DFT results

r²SCAN+rVV10 predicts that the (100) surface of Zr5P10O28F14 (space group C2/m) has a surface energy of 0.09 J/m2.
r²SCAN predicts that Mn₇B₃ (space group P6₃mc) has a bulk modulus of 107 GPa.
r²SCAN predicts that the (10-3) surface of TaVS₆ (space group Pm) has a surface energy of 0.06 J/m2.
r²SCAN gives CaAl₂TaS₆ (space group P-1) a density of 3.62 g/cm³, an energy above competing phases of 89 meV/atom and a cohesive energy of 4.91 eV/atom.
r²SCAN gives Co2ZnSi (space group P-6m2) a net magnetic moment of 0.00 μB/atom.
r²SCAN predicts that Ba₃Ru₂P₄ (space group C2/m) has a formation energy of -0.89 eV/atom.
r²SCAN predicts that Cs3PrN2 (space group Cmcm) has a volume of 61.8 Å³/atom.
r²SCAN+rVV10 gives the (001) surface of C₃N (space group C2/m) a work function of 3.05 eV.
r²SCAN predicts that SbO₂F (space group P2₁/c) has a volume of 12.5 Å³/atom.
r²SCAN gives Mn₂NF (space group Cmmm) a formation energy of -1.41 eV/atom.
r²SCAN gives L21 Ti₂MnAl a bulk modulus of 131 GPa.
r²SCAN+U gives Fe₁₇Ti₆O₃₂ (space group P1) a largest atomic moment of 3.86 μB, a magnetisation of 0.00 T and a lead of parallel spins over the best other order of -49 meV per magnetic atom.